Calculated properties

| formula | symmetry | system | theory | result |
|---|---|---|---|---|
| Cr7C3 | Pnma | (101) surface, no spin | DFT-PBEsol | work function 4.4 eV |
| La8Sn5Bi | I-4 | (310) surface | r2SCAN+rVV10 | surface energy 1.0 J/m2 |
| La4Co2Sn5 | C2/m | - | DFT (r2SCAN) | mean energy of a set of vacancies 1.43 eV |
| M-YTaO4 | - | - | DFT (r2SCAN) | static dielectric constant 19 |
| La2Au | Pnma | (010) surface | DFT (r2SCAN) | work function 2.9 eV |
| Hg3Tl | Pm-3m | - | DFT (r2SCAN) | density 12.25 g/cm³; energy above competing phases -7 meV/atom; cohesive energy 0.90 eV/atom; states at Fermi level 0.29 per eV per atom |
| KAuCd3 | Cmcm | - | DFT (r2SCAN) | volume 27 Å³/atom |
| (100)-oriented MgSc6S8 surface | Fm-3m | - | DFT (r2SCAN) | surface energy 0.6 J/m2 |